Calculated properties

TiSi2 [Cmcm], 0.2 at.% excess Ti | PBEsol + dilute-defect thermodynamics (remark: the same calculation in r2SCAN missed its lab check on diffusion in compounds) | total effective barrier to diffusion via V_Si in the a direction at 300 °C, formation and migration included 0.97 eV | effective activation energy for Si interstitial-mediated diffusion along the a axis at 300 °C (formation + migration) 5.98 eV
LuSi [Cmcm], off-stoichiometric, +0.2 at.% Si | RPBE + dilute-defect thermodynamics (remark: the same calculation in r2SCAN missed its lab check on diffusion in compounds; a lower path may exist) | Q$_{eff}$ for Si vacancy-mediated diffusion, ∥ b, 300 °C (E$_{f}$ + E$_{m}$) 7.02 eV | apparent b-axis diffusion activation energy at 300 °C, Lu antisite–vacancy complex mechanism, formation plus migration 12.16 eV | apparent b-axis diffusion activation energy at 300 °C, Si antisite–vacancy complex mechanism, formation plus migration 2.28 eV | effective E$_{a}$ of diffusion by the divacancy mechanism at 300 °C, b direction, sum of formation and migration energies 4.91 eV